a-InGaZnO4 (cooling rate 270 K/ps), Zn atom (neighbours O at 1.94, 1.97, 1.99 and 2.04 Å; nearest metal Ga at 2.80 Å; 5.52 Å from the defect) at an O vacancy holding one H (charge 0; as H on metal; the missing O was bonded to 1 In, 1 Ga and 2 Zn; nearest metals Ga at 1.9 Å, Zn at 2.4 Å, Zn at 2.5 Å, In at 2.9 Å and Ga at 3.4 Å) / HSE06 on r²SCAN geometries (remark: not checked against measurements; a learned potential made the glass; the isotropic part lacks core polarization; this form is never the stable one in HSE06) / isotropic value of the ⁶⁷Zn hyperfine A tensor -2.6 MHz / smallest-magnitude ⁶⁷Zn A-tensor principal component 1.5 MHz / ⁶⁷Zn hyperfine coupling Ayy (intermediate-magnitude principal value) -4.2 MHz / ⁶⁷Zn HFC tensor principal value of greatest magnitude -5.0 MHz